LAK ΔSCF on r2SCAN geometries gives an In atom (with a share of the trapped electrons; neighbours O at 2.11, 2.18, 2.18 and 2.46 Å; nearest metal In at 2.84 Å; 4.25 Å from the defect) at interstitial H (charge -1; as a hydroxyl; nearest metals Zn at 2.4 Å, Zn at 2.5 Å, In at 2.6 Å, Zn at 3.0 Å and Ga at 3.4 Å) in a-InGaZnO4 (remark: not checked against measurements; a learned potential made the glass; metals trap two of the electrons, and in HSE06 such forms are almost never as stable as charge +1; without the cell's charged background, about 0.2 eV higher per unit of positive charge) a core-level In 3d binding-energy shift (relative to its element's mean in the defect-free film) of -0.46 eV.
ωB97M-V//r2SCAN+rVV10 predicts that the reaction Hf(CH3)2* + F* + CH4(g) → Hf(CH3)3* + HF(g) at a top Hf atom (originally bonded to 6 F) on amorphous HfOF2 (1.39 nm² cell) (remark: not checked against measurements; one site of one small amorphous model) has a reaction energy of the ligand's uptake of 2.64 eV.
r2SCAN + T-matrix and Boltzmann transport gives a Be atom occupying an Al lattice site (BeAl) in zinc-blende aluminum monophosphide in F-43m, No. 216 (charge state -1, free-carrier scattering neglected, defect concentration 1 × 10²⁰ cm⁻³) (remark: this method missed its lab check on dopants that give free carriers) a lattice thermal conductivity at 300 K (with only the defect's mass change) of 88.9 W/(m K).
PBEsol (partly with r2SCAN force constants) + T-matrix and Boltzmann transport gives a La atom occupying an Al lattice site (LaAl) in aluminium arsenide (AlAs) (neutral defects at 1e20 cm⁻³) (remark: the same calculation in r2SCAN missed its lab check; from a small supercell, whose images affect the defect strongly) a lattice thermal conductivity at 300 K (free paths limited by boundaries to 20 nm) of 5.88 W/(m K), a lattice thermal conductivity at 300 K (free paths limited by boundaries to 100 nm) of 11.1 W/(m K) and a lattice thermal conductivity at 300 K (free paths limited by boundaries to 1000 nm) of 16.3 W/(m K).
r2SCAN+rVV10 predicts that the reaction F* + Hf(NMe2)4 → NMe2* + HfF(NMe2)3 (Hf(NMe2)4 = tetrakis(dimethylamido)hafnium) on amorphous Si3N4 with 4.3 F and 4.3 NH per nm² (1.16 nm² cell) (remark: not checked against measurements; its edge-sharing tetrahedra may be unusually reactive; one patch of a glass that a learned potential made; the gaseous product is hardly bound there; the slab has a lower form) has a reaction energy (from the separated reactants to the adsorbed products) of -0.44 eV.
r2SCAN+rVV10 gives wurtzite AlN with 12.5% Sr and 12.5% Ti on the cation sublattice (σ = 0, single SQS configuration, Al36Sr6Ti6N48) a mean Bader charge of Al of 2.49 e, a mean Bader charge of Ti of 2.02 e, a mean Bader charge of Sr of 1.41 e and a mean Bader charge of N of -2.29 e.
HSE06-D3(BJ)//r2SCAN+rVV10 gives the reaction APTES → C9H22NO3Si* + H* (by N-H scission, opening one of the surface's Si-O bonds; APTES = (3-aminopropyl)triethoxysilane) on methylated amorphous SiO2 as a model for SiOCH, with 2.8 Si–CH3 nm⁻² and 1.4 OH nm⁻² (in-plane cell area 1.45 nm²) (remark: not checked against measurements; one patch of a glass that a learned potential made; the slab may have a lower form) a reaction energy (from the separated reactants to the adsorbed products) of -1.01 eV.
HSE06 ΔSCF on r2SCAN geometries gives a vacancy of La next to a vacancy of O in hexagonal La2O3 in P-3m1 (charge -1, on the O site with 4 La at 2.37 to 2.45 Å, atom: O with 3 La at 2.28 to 2.33 Å, 2.5 Å from the defect) (remark: such values missed their lab check) a core-level O 1s binding-energy shift (relative to the same site in the perfect crystal) of -0.56 eV and a core-level O 1s binding-energy shift (relative to the mean over O's sites in the perfect crystal) of -0.43 eV.